Relaxed structures from a DFT study of interstitial H near the interface of Al2SiO5 on GaN(0001)

They can include metastable forms and reference structures, such as a clean host or a free molecule. Learned potentials proposed many of the starting structures, and made any amorphous part.

A periodic cell (Al30Ga75H5N75O76Si15, charge -1), relaxed in r2SCAN:
276
Lattice="11.4785 0 0 -0.4415 11.47 0 0.5053 -0.5656 23.5528" pbc="T T T"
N 3.595 0.921 0.041
N 8.07 5.556 0.041
N 7.241 8.633 0.015
N 0.999 10.13 0.046
N 0.471 1.657 0.058
N 2.674 3.955 0.061
N 10.278 7.839 0.068
N 9.388 10.869 0.074
Ga 8.462 0.721 0.497
Ga 5.39 1.512 0.525
Ga 7.582 3.725 0.511
Ga 4.491 4.513 0.554
Ga 1.409 5.289 0.637
Ga 9.85 5.999 0.642
Ga 6.699 6.844 0.593
Ga 3.65 7.521 0.573
Ga 5.85 9.841 0.571
Ga 2.822 10.553 0.609
Ga 2.246 2.189 0.691
Ga 10.687 2.996 0.652
Ga 0.585 8.321 0.664
Ga 8.935 9.081 0.724
Ga -0.328 11.375 0.724
N 7.66 3.677 2.43
N 8.481 0.668 2.478
N 5.407 1.491 2.498
N 4.429 4.481 2.484
N 6.735 6.899 2.511
N 5.843 9.909 2.532
N 2.288 2.176 2.615
N 10.707 2.968 2.596
N 1.399 5.294 2.585
N 9.776 6.024 2.592
N 3.64 7.536 2.556
N 0.562 8.321 2.597
N 8.961 9.104 2.639
N 2.766 10.615 2.567
N -0.338 11.371 2.64
Ga 6.708 0.217 3.17
Ga 3.667 0.936 3.197
Ga 8.924 2.451 3.155
Ga 5.866 3.357 3.197
Ga 2.727 3.991 3.182
Ga 11.111 4.771 3.218
Ga 7.913 5.489 3.218
Ga 5.028 6.213 3.201
Ga 1.9 7.052 3.236
Ga 10.262 7.792 3.233
Ga 7.16 8.62 3.192
Ga 4.088 9.322 3.181
Ga 1.01 10.105 3.239
Ga 9.358 10.891 3.227
Ga 0.536 1.692 3.255
H 6.301 4.998 3.841
N 6.723 0.171 5.14
N 8.922 2.463 5.126
N 3.626 0.923 5.163
N 0.54 1.692 5.205
N 5.824 3.179 5.184
N 2.75 3.986 5.152
N 11.155 4.756 5.171
N 8.098 5.537 5.207
N 4.92 6.317 5.183
N 1.863 7.063 5.188
N 10.274 7.833 5.187
N 7.159 8.587 5.156
N 4.07 9.355 5.152
N 0.988 10.119 5.191
N 9.366 10.889 5.178
Ga 11.574 -0.093 5.831
Ga 8.481 0.692 5.79
Ga 5.388 1.428 5.796
Ga 2.317 2.21 5.809
Ga 10.684 2.977 5.783
Ga 7.591 3.743 5.767
Ga 4.525 4.508 5.771
Ga 1.442 5.267 5.793
Ga 9.842 6.041 5.798
Ga 6.71 6.786 5.77
Ga 3.631 7.578 5.811
Ga 0.555 8.341 5.828
Ga 8.923 9.093 5.793
Ga 5.833 9.857 5.786
Ga 2.754 10.618 5.819
N 8.497 0.684 7.748
N 10.697 2.974 7.743
N 7.603 3.728 7.735
N 4.502 4.508 7.737
N 9.846 6.04 7.749
N 6.705 6.796 7.734
N 5.826 9.863 7.75
N 11.567 -0.1 7.804
N 5.377 1.445 7.752
N 2.305 2.201 7.788
N 1.44 5.272 7.75
N 3.637 7.568 7.764
N 0.568 8.357 7.791
N 8.93 9.091 7.756
N 2.745 10.612 7.793
Ga 6.718 0.188 8.35
Ga 8.056 5.532 8.304
Ga 3.636 0.916 8.417
Ga 0.523 1.694 8.392
Ga 8.936 2.471 8.374
Ga 5.821 3.241 8.356
Ga 2.756 4.002 8.393
Ga 11.159 4.755 8.363
Ga 4.942 6.28 8.397
Ga 1.887 7.056 8.398
Ga 10.276 7.826 8.374
Ga 7.154 8.576 8.364
Ga 4.069 9.328 8.432
Ga 9.347 10.864 8.425
Ga 0.99 10.134 8.476
N 8.074 5.547 10.24
N 6.712 0.221 10.277
N 8.948 2.486 10.341
N 5.812 3.261 10.312
N 11.169 4.75 10.32
N 1.895 7.051 10.336
N 10.307 7.814 10.317
N 7.143 8.567 10.31
N 3.634 0.909 10.394
N 0.501 1.688 10.365
N 2.74 4 10.368
N 4.936 6.257 10.365
N 4.07 9.297 10.389
N 9.307 10.853 10.413
N 0.978 10.166 10.501
Ga 7.596 3.792 10.845
Ga 5.401 1.463 10.934
Ga 2.285 2.202 10.888
Ga 9.831 6.037 10.852
Ga 6.715 6.775 10.888
Ga 5.844 9.88 10.902
Ga 8.439 0.711 10.965
Ga 10.696 3.001 10.979
Ga 4.501 4.504 11.042
Ga 1.435 5.295 10.965
Ga 0.582 8.318 10.955
Ga 8.907 9.015 11.016
Ga 11.484 -0.068 11.052
Ga 3.641 7.521 11.118
Ga 2.815 10.587 11.123
H 9.008 8.65 12.497
O 6 10.343 12.615
O 7.566 3.833 12.697
O 9.79 5.678 12.705
O 6.833 6.411 12.68
O 8.342 1.087 12.838
O 5.448 1.816 12.798
O 2.227 2.094 12.754
O 0.96 8.175 12.771
O 11.081 0.372 12.911
O 11.093 3.156 12.893
O 4.157 4.164 12.917
O 1.186 5.452 12.87
O 3.568 7.082 12.902
O 3.302 10.424 12.892
Al 7.103 2.266 13.405
Al 0.609 1.777 13.516
Al 11.138 4.833 13.487
Al 8.184 5.433 13.498
Al 3.861 2.242 13.604
Al 2.146 6.666 13.793
Al 9.498 0.187 13.891
O 8.129 10.098 14.018
Si 6.442 10.082 14.103
Si 0.546 8.824 14.195
Al 6.347 7.046 14.286
Si 4.271 4.768 14.448
O 1.325 10.213 14.444
Si 2.868 10.795 14.383
O 10.486 8.898 14.478
O 3.456 0.894 14.645
O 8.124 7.041 14.618
O 5.936 8.652 14.637
O 5.555 5.601 14.85
O 8.735 4.484 14.876
Al 8.828 8.639 14.851
O 7.093 2.407 15.075
O 4.079 3.255 15.137
O 2.945 5.52 15.102
O 1.145 7.544 15.095
O 6.463 -0.275 15.163
O 0.779 1.722 15.191
O 11.187 5.241 15.265
O 9.719 0.751 15.474
O 3.544 10.275 15.846
Si 9.751 4.752 16.023
Al 0.09 6.747 16.445
O 8.622 9.241 16.423
Al 1.048 0.807 16.567
Si 6.654 2.442 16.571
Al 5.606 -0.364 16.657
O 5.285 1.527 16.835
Al 3.601 2.41 16.751
O 10.097 3.352 16.826
O 1.779 3.512 16.948
O 0.75 10.564 16.874
Al 9.478 1.385 17.014
Al 2.782 5.056 16.968
O 9.691 6.107 16.955
O 6.596 3.897 17.212
O 2.672 0.975 17.298
O 1.459 6.181 17.426
O 11.146 8.141 17.413
Al 2.649 10.636 17.396
O 7.752 1.599 17.511
Al 11.713 3.236 17.67
O 3.883 6.611 17.682
O 6.709 6.786 17.71
O 4 3.89 17.753
Si 8.135 9.707 17.835
O 6.523 10.14 17.756
O 11.306 1.387 17.871
Si 0.382 9.416 17.979
O 9.353 -0.274 18.238
Al 8.423 6.733 18.228
O 2.018 9.054 18.198
O 4.201 10.815 18.218
Si 5.32 6.905 18.506
Al 2.411 7.324 18.459
Al 5.557 4.085 18.593
O 8.429 8.445 18.822
O 11.303 4.117 19.103
Al 10.743 0.152 19.248
O 4.963 8.313 19.242
Al 5.433 10.068 19.222
O 11.232 10.193 19.209
O 8.815 5.302 19.263
Al 7.535 1.724 19.377
O 9.168 2.533 19.389
O 5.382 5.594 19.533
O 6.192 2.809 19.619
Si 9.76 4.079 19.632
O 7.059 0.083 19.96
O 2.052 6.96 20.059
O 10.684 0.895 20.89
O 5.345 10.015 21.085
O 1.74 -0.381 21.298
O 7.678 1.982 21.312
O 1.4 2.564 21.296
O 10.129 3.791 21.255
O 2.317 4.725 21.3
O 9.386 7.316 21.288
O 6.354 7.502 21.329
O 8.037 9.875 21.316
O 4.599 2.618 21.389
O 2.929 9.042 21.362
Al 9.446 2.127 21.533
Si 6.235 2.932 21.505
O 6.693 4.475 21.467
Al 5.671 5.877 21.504
O 0.255 6.011 21.464
Si 2.427 6.351 21.5
O 4.054 6.681 21.482
O 0.235 8.638 21.459
Si 6.744 10.81 21.48
Al 0.451 4.231 21.596
Al 4.606 8.435 21.56
Al 7.929 8.157 21.679
Al 0.829 0.984 21.759
Al 3.037 3.199 21.777
Si 1.52 9.585 21.826
Si 10.866 7.308 21.865
H 4.06 0.356 22.572
H 8.555 5.014 22.574
H 9.902 10.226 22.608
N 7.175 -0.333 23.251
N 9.484 1.915 23.405
N 6.311 2.69 23.383
N 2.318 6.517 23.369
N 11.677 4.168 23.521
N 5.474 5.716 23.5
N 4.63 8.73 23.508

A periodic cell (Al30Ga75H5N75O76Si15, net moment 1 μB), relaxed in r2SCAN:
276
Lattice="11.4785 0 0 -0.4415 11.47 0 0.5053 -0.5656 23.5528" pbc="T T T"
N 3.586 0.926 0.014
N 7.238 8.609 0.036
N 0.996 10.139 0.036
N 0.46 1.665 0.05
N 2.695 3.967 0.075
N 8.075 5.555 0.074
N 10.283 7.849 0.06
N 9.381 10.873 0.073
Ga 8.459 0.727 0.494
Ga 5.387 1.495 0.474
Ga 7.568 3.736 0.547
Ga 3.638 7.539 0.534
Ga 10.684 3.007 0.645
Ga 4.507 4.524 0.563
Ga 1.418 5.297 0.627
Ga 9.876 6.007 0.608
Ga 6.696 6.83 0.619
Ga 5.849 9.835 0.557
Ga 2.819 10.56 0.588
Ga 2.238 2.194 0.669
Ga 0.587 8.334 0.653
Ga 8.936 9.083 0.719
Ga -0.332 11.381 0.714
N 5.416 1.431 2.445
N 8.476 0.688 2.477
N 7.593 3.742 2.515
N 4.514 4.525 2.526
N 3.616 7.569 2.53
N 5.849 9.878 2.525
N 2.266 2.188 2.587
N 10.684 2.983 2.591
N 1.429 5.295 2.58
N 9.827 6.04 2.567
N 6.726 6.814 2.577
N 0.564 8.335 2.587
N 8.948 9.1 2.635
N 2.76 10.626 2.553
N -0.347 11.376 2.631
Ga 6.721 0.184 3.161
Ga 3.647 0.94 3.188
Ga 0.518 1.7 3.244
Ga 8.906 2.47 3.172
Ga 5.823 3.228 3.154
Ga 2.756 3.993 3.187
Ga 11.144 4.769 3.213
Ga 8.046 5.527 3.179
Ga 4.949 6.3 3.166
Ga 1.886 7.063 3.231
Ga 10.276 7.817 3.228
Ga 7.159 8.594 3.203
Ga 4.08 9.346 3.174
Ga 1.007 10.118 3.234
Ga 9.352 10.897 3.223
H 4.102 2.696 4.017
N 6.722 0.184 5.127
N 8.929 2.465 5.13
N 5.856 3.239 5.142
N 8.052 5.53 5.139
N 4.949 6.292 5.128
N 4.074 9.348 5.141
N 3.627 0.911 5.175
N 0.54 1.696 5.193
N 2.733 4.001 5.168
N 11.142 4.763 5.16
N 1.869 7.067 5.178
N 10.269 7.832 5.176
N 7.158 8.596 5.157
N 0.987 10.12 5.184
N 9.366 10.892 5.17
Ga 11.575 -0.089 5.83
Ga 8.484 0.692 5.792
Ga 5.397 1.453 5.785
Ga 2.309 2.208 5.818
Ga 10.691 2.979 5.787
Ga 7.617 3.745 5.773
Ga 4.513 4.516 5.778
Ga 1.424 5.282 5.801
Ga 9.819 6.041 5.777
Ga 6.71 6.802 5.766
Ga 3.645 7.567 5.795
Ga 0.555 8.344 5.827
Ga 8.926 9.101 5.794
Ga 5.83 9.868 5.786
Ga 2.753 10.603 5.827
N 8.498 0.689 7.743
N 5.383 1.463 7.731
N 10.698 2.979 7.739
N 7.606 3.736 7.727
N 4.503 4.514 7.729
N 1.434 5.279 7.749
N 9.832 6.041 7.721
N 6.704 6.799 7.719
N 3.645 7.564 7.742
N 8.931 9.095 7.749
N 5.826 9.871 7.742
N 11.567 -0.095 7.796
N 2.305 2.204 7.786
N 0.568 8.359 7.782
N 2.747 10.611 7.792
Ga 6.718 0.197 8.346
Ga 8.052 5.539 8.312
Ga 3.641 0.921 8.412
Ga 0.522 1.698 8.398
Ga 8.938 2.474 8.377
Ga 5.824 3.25 8.363
Ga 2.752 4.008 8.394
Ga 11.151 4.761 8.362
Ga 4.945 6.283 8.403
Ga 1.89 7.061 8.394
Ga 10.274 7.826 8.366
Ga 7.155 8.582 8.361
Ga 4.072 9.326 8.43
Ga 9.349 10.869 8.426
Ga 0.989 10.138 8.477
N 8.073 5.552 10.238
N 6.711 0.228 10.269
N 8.948 2.491 10.338
N 5.813 3.267 10.31
N 11.166 4.756 10.313
N 1.897 7.056 10.328
N 10.307 7.815 10.305
N 7.144 8.57 10.301
N 3.638 0.914 10.384
N 0.501 1.693 10.362
N 2.741 4.007 10.364
N 4.938 6.262 10.362
N 4.071 9.299 10.382
N 9.309 10.858 10.407
N 0.978 10.171 10.494
Ga 5.403 1.467 10.937
Ga 2.287 2.206 10.887
Ga 7.597 3.797 10.852
Ga 9.83 6.042 10.858
Ga 6.716 6.781 10.892
Ga 5.845 9.885 10.898
Ga 8.438 0.715 10.965
Ga 10.697 3.007 10.982
Ga 4.5 4.509 11.047
Ga 1.433 5.302 10.964
Ga 0.582 8.323 10.95
Ga 8.909 9.019 11.009
Ga 11.485 -0.063 11.053
Ga 3.64 7.525 11.119
Ga 2.816 10.591 11.119
H 9.013 8.657 12.489
O 6.012 10.35 12.607
O 2.232 2.094 12.749
O 7.57 3.835 12.701
O 9.79 5.681 12.705
O 6.835 6.411 12.68
O 8.346 1.089 12.834
O 5.452 1.82 12.797
O 0.96 8.182 12.761
O 11.085 0.376 12.907
O 11.098 3.161 12.888
O 4.159 4.167 12.917
O 1.185 5.457 12.866
O 3.57 7.081 12.899
O 3.307 10.432 12.886
Al 7.108 2.266 13.408
Al 0.614 1.782 13.517
Al 11.138 4.837 13.491
Al 8.187 5.434 13.506
Al 3.864 2.244 13.604
Al 2.151 6.663 13.795
Al 9.503 0.188 13.888
O 8.136 10.099 14.017
Si 6.449 10.086 14.097
Si 0.55 8.828 14.188
Al 6.348 7.05 14.285
O 1.33 10.215 14.44
Si 2.872 10.798 14.379
Si 4.275 4.769 14.45
O 10.49 8.893 14.476
O 3.461 0.896 14.644
O 8.124 7.041 14.619
O 5.937 8.658 14.629
O 8.751 4.483 14.879
O 5.559 5.604 14.85
Al 8.832 8.639 14.852
O 7.107 2.411 15.078
O 4.085 3.256 15.137
O 2.947 5.519 15.103
O 1.154 7.549 15.088
O 6.47 -0.269 15.156
O 0.787 1.735 15.191
O 11.192 5.252 15.268
O 9.726 0.762 15.467
O 3.55 10.28 15.843
Si 9.76 4.762 16.031
Al 0.094 6.762 16.438
O 8.626 9.238 16.424
Al 5.61 -0.363 16.648
Al 1.061 0.833 16.574
Si 6.67 2.449 16.573
O 5.303 1.532 16.839
Al 3.625 2.411 16.752
O 10.104 3.374 16.856
O 0.756 10.586 16.875
Al 9.491 1.383 17.011
O 1.771 3.522 16.971
Al 2.778 5.057 16.969
O 9.694 6.12 16.957
O 6.608 3.904 17.216
O 2.687 0.988 17.302
O 1.46 6.191 17.423
O 11.153 8.158 17.406
Al 2.654 10.646 17.392
O 7.771 1.613 17.52
Al 11.714 3.252 17.705
O 4.008 3.897 17.749
O 3.888 6.621 17.688
O 6.708 6.794 17.724
Si 8.142 9.711 17.834
O 6.529 10.141 17.754
O 11.308 1.4 17.883
Si 0.386 9.433 17.974
O 9.362 -0.27 18.233
Al 8.428 6.745 18.227
O 2.022 9.067 18.195
O 4.208 10.819 18.213
Al 2.41 7.337 18.448
Si 5.318 6.91 18.516
Al 5.563 4.092 18.591
O 8.435 8.454 18.828
O 11.314 4.114 19.162
Al 5.439 10.072 19.213
O 11.238 10.204 19.212
Al 10.744 0.159 19.252
O 8.818 5.315 19.269
O 4.961 8.314 19.27
Al 7.541 1.73 19.379
O 9.165 2.547 19.43
O 5.382 5.595 19.544
O 6.201 2.822 19.63
Si 9.754 4.094 19.657
O 7.092 0.083 19.958
O 2.063 6.968 20.051
O 10.677 0.905 20.903
O 5.352 10.027 21.077
O 1.744 -0.369 21.295
O 7.667 1.979 21.333
O 1.414 2.568 21.297
O 10.114 3.815 21.286
O 2.326 4.728 21.299
O 9.389 7.301 21.294
O 6.355 7.501 21.336
O 8.046 9.857 21.332
O 4.61 2.62 21.403
O 0.233 8.649 21.449
O 2.929 9.05 21.356
Al 9.434 2.144 21.541
Si 6.242 2.939 21.503
O 6.7 4.483 21.49
Al 5.671 5.879 21.496
O 0.278 6.023 21.466
Si 2.421 6.356 21.491
O 4.052 6.684 21.496
Al 4.608 8.441 21.523
Si 6.76 10.802 21.47
Al 0.458 4.234 21.561
Al 7.932 8.14 21.686
Al 0.827 0.992 21.75
Al 3.048 3.207 21.781
Si 1.52 9.595 21.812
Si 10.873 7.316 21.855
H 4.037 0.352 22.546
H 8.542 5.002 22.606
H 9.891 10.229 22.607
N 7.183 -0.341 23.241
N 9.464 1.936 23.433
N 6.314 2.695 23.406
N 2.315 6.524 23.366
N 11.692 4.171 23.508
N 5.477 5.724 23.518
N 4.63 8.742 23.49

A periodic cell (Al30Ga75H5N75O76Si15, charge +1), relaxed in r2SCAN:
276
Lattice="11.4785 0 0 -0.4415 11.47 0 0.5053 -0.5656 23.5528" pbc="T T T"
N 3.581 0.912 0.003
N 0.475 1.655 0.049
N 7.242 8.595 0.028
N 0.996 10.127 0.029
N 2.7 3.957 0.081
N 8.082 5.557 0.051
N 10.287 7.842 0.053
N 9.387 10.863 0.064
Ga 5.384 1.467 0.439
Ga 8.465 0.717 0.473
Ga 7.596 3.73 0.49
Ga 3.638 7.527 0.519
Ga 5.853 9.82 0.541
Ga 10.695 2.996 0.625
Ga 4.512 4.505 0.56
Ga 1.42 5.291 0.617
Ga 9.882 6.001 0.591
Ga 6.698 6.819 0.607
Ga 0.587 8.326 0.645
Ga 2.819 10.544 0.569
Ga 2.247 2.184 0.673
Ga 8.938 9.073 0.707
Ga -0.327 11.371 0.703
N 5.398 1.395 2.424
N 8.476 0.678 2.463
N 7.643 3.733 2.46
N 3.618 7.549 2.532
N 5.851 9.862 2.515
N 2.757 10.61 2.54
N 2.301 2.189 2.606
N 10.706 2.971 2.576
N 4.534 4.467 2.561
N 1.434 5.288 2.579
N 9.828 6.035 2.555
N 6.719 6.795 2.577
N 0.562 8.327 2.583
N 8.945 9.091 2.628
N -0.343 11.373 2.624
Ga 5.891 3.162 2.994
Ga 6.725 0.164 3.144
Ga 8.933 2.453 3.146
Ga 4.944 6.273 3.145
Ga 3.647 0.915 3.17
Ga 0.536 1.692 3.236
Ga 2.759 3.99 3.172
Ga 11.141 4.76 3.19
Ga 8.05 5.516 3.155
Ga 1.881 7.059 3.221
Ga 10.274 7.811 3.217
Ga 7.157 8.58 3.192
Ga 4.082 9.336 3.152
Ga 1.004 10.11 3.222
Ga 9.354 10.888 3.209
N 6.017 3.1 4.985
H 5.481 3.961 5.003
N 6.721 0.181 5.115
N 3.627 0.949 5.138
N 8.963 2.442 5.11
N 11.104 4.757 5.143
N 8.03 5.521 5.125
N 4.92 6.308 5.135
N 4.068 9.38 5.125
N 0.548 1.691 5.186
N 2.684 4.001 5.154
N 1.857 7.068 5.178
N 10.26 7.829 5.168
N 7.146 8.582 5.151
N 0.986 10.125 5.175
N 9.362 10.883 5.158
Ga 11.566 -0.092 5.823
Ga 8.487 0.681 5.782
Ga 5.379 1.419 5.771
Ga 2.302 2.202 5.822
Ga 10.703 2.965 5.784
Ga 7.698 3.728 5.764
Ga 1.338 5.3 5.795
Ga 9.795 6.048 5.769
Ga 6.703 6.798 5.778
Ga 3.611 7.643 5.795
Ga 0.539 8.355 5.824
Ga 8.916 9.098 5.787
Ga 5.832 9.868 5.781
Ga 2.743 10.636 5.812
Ga 4.141 4.82 5.983
N 8.487 0.693 7.732
N 5.368 1.479 7.707
N 10.687 2.982 7.734
N 7.59 3.739 7.704
N 1.417 5.282 7.742
N 9.814 6.043 7.711
N 6.686 6.802 7.723
N 3.63 7.575 7.74
N 8.918 9.098 7.741
N 5.814 9.878 7.734
N 11.555 -0.092 7.787
N 2.292 2.213 7.786
N 4.458 4.543 7.795
N 0.556 8.365 7.776
N 2.737 10.628 7.776
Ga 6.708 0.205 8.339
Ga 8.039 5.542 8.315
Ga 3.629 0.93 8.417
Ga 0.505 1.695 8.401
Ga 8.928 2.473 8.378
Ga 5.816 3.254 8.354
Ga 11.127 4.765 8.368
Ga 1.871 7.069 8.401
Ga 10.261 7.83 8.364
Ga 7.146 8.592 8.363
Ga 4.058 9.346 8.431
Ga 9.338 10.87 8.423
Ga 2.693 3.998 8.455
Ga 4.94 6.331 8.458
Ga 0.978 10.145 8.474
N 8.058 5.555 10.236
N 6.696 0.237 10.258
N 8.933 2.496 10.332
N 5.796 3.278 10.296
N 11.152 4.76 10.312
N 1.884 7.06 10.329
N 10.292 7.817 10.297
N 7.13 8.576 10.3
N 3.626 0.922 10.38
N 0.488 1.697 10.36
N 2.718 4.011 10.395
N 4.925 6.276 10.389
N 4.056 9.306 10.378
N 9.295 10.862 10.4
N 0.967 10.177 10.484
Ga 5.391 1.475 10.937
Ga 2.269 2.202 10.905
Ga 7.583 3.8 10.855
Ga 9.816 6.047 10.863
Ga 6.712 6.791 10.909
Ga 0.564 8.33 10.95
Ga 5.831 9.893 10.898
Ga 8.425 0.716 10.964
Ga 10.683 3.01 10.987
Ga 1.41 5.313 10.986
Ga 8.897 9.025 11.008
Ga 11.472 -0.062 11.054
Ga 4.488 4.517 11.065
Ga 3.619 7.54 11.137
Ga 2.802 10.597 11.123
H 9.01 8.657 12.484
O 6.009 10.364 12.602
O 7.556 3.832 12.699
O 9.779 5.678 12.703
O 6.827 6.406 12.686
O 8.34 1.086 12.828
O 5.445 1.822 12.791
O 2.222 2.086 12.758
O 0.938 8.188 12.752
O 11.077 0.372 12.902
O 11.089 3.158 12.886
O 4.152 4.164 12.922
O 1.168 5.456 12.877
O 3.55 7.081 12.906
O 3.301 10.425 12.881
Al 7.103 2.26 13.41
Al 0.601 1.777 13.524
Al 11.119 4.831 13.503
Al 8.179 5.43 13.514
Al 3.858 2.234 13.611
Al 2.146 6.647 13.815
Al 9.494 0.177 13.884
O 8.128 10.088 14.012
Si 6.441 10.083 14.093
Si 0.539 8.824 14.184
Al 6.341 7.045 14.295
O 1.324 10.209 14.436
Si 2.866 10.787 14.378
Si 4.275 4.758 14.46
O 10.481 8.892 14.475
O 3.458 0.884 14.643
O 8.117 7.032 14.624
O 5.923 8.654 14.613
O 8.765 4.467 14.868
O 5.558 5.594 14.854
Al 8.826 8.631 14.855
O 7.102 2.407 15.078
O 4.083 3.244 15.14
O 2.946 5.508 15.109
O 1.143 7.543 15.084
O 6.465 -0.274 15.154
O 0.778 1.733 15.195
O 11.191 5.243 15.276
O 9.721 0.755 15.46
O 3.546 10.268 15.84
Si 9.757 4.751 16.037
Al 0.089 6.753 16.439
O 8.616 9.226 16.427
Al 5.605 -0.373 16.646
Al 1.059 0.823 16.573
Si 6.669 2.441 16.574
O 5.303 1.523 16.843
Al 3.622 2.402 16.76
O 10.099 3.365 16.865
O 0.751 10.576 16.872
Al 9.491 1.367 17.006
O 1.772 3.511 16.977
Al 2.775 5.046 16.977
O 9.683 6.111 16.957
O 6.61 3.896 17.218
O 2.684 0.976 17.3
O 1.456 6.183 17.422
O 11.145 8.148 17.404
Al 2.649 10.634 17.389
O 7.774 1.608 17.521
Al 11.713 3.241 17.708
O 3.886 6.612 17.688
O 6.701 6.787 17.725
O 4.008 3.889 17.752
Si 8.136 9.701 17.836
O 6.522 10.129 17.752
O 11.304 1.389 17.881
Si 0.382 9.422 17.97
O 9.359 -0.28 18.23
Al 8.422 6.738 18.224
O 2.017 9.056 18.19
O 4.203 10.806 18.211
Al 2.407 7.329 18.443
Si 5.313 6.9 18.518
Al 5.563 4.083 18.59
O 8.427 8.445 18.833
Al 10.747 0.144 19.245
O 11.315 4.105 19.167
Al 5.433 10.061 19.209
O 11.239 10.189 19.212
O 8.813 5.308 19.269
O 4.955 8.3 19.284
Al 7.539 1.719 19.373
O 9.162 2.539 19.45
O 5.38 5.584 19.548
O 6.2 2.812 19.633
Si 9.753 4.092 19.658
O 7.096 0.071 19.952
O 2.072 6.958 20.047
O 10.686 0.892 20.894
O 5.356 10.016 21.074
O 1.754 -0.378 21.291
O 7.663 1.962 21.337
O 1.418 2.558 21.297
O 10.117 3.814 21.288
O 2.332 4.716 21.3
O 9.395 7.281 21.289
O 6.358 7.483 21.337
O 8.054 9.843 21.328
O 4.611 2.596 21.412
O 0.234 8.642 21.441
O 2.933 9.037 21.355
Al 9.439 2.133 21.508
Si 6.241 2.923 21.491
Al 0.463 4.223 21.547
O 6.695 4.467 21.497
Al 5.669 5.863 21.487
O 0.297 6.019 21.467
Si 2.418 6.344 21.487
O 4.053 6.668 21.505
Al 4.612 8.425 21.502
Si 6.766 10.788 21.458
Al 0.833 0.98 21.743
Al 7.938 8.125 21.671
Al 3.051 3.194 21.781
Si 10.88 7.308 21.846
Si 1.523 9.584 21.801
H 4.015 0.342 22.536
H 8.555 5.023 22.584
H 9.899 10.217 22.598
N 7.189 -0.358 23.233
N 9.481 1.92 23.405
N 6.321 2.679 23.413
N 2.317 6.514 23.368
N 11.698 4.163 23.501
N 5.476 5.705 23.53
N 4.633 8.728 23.484
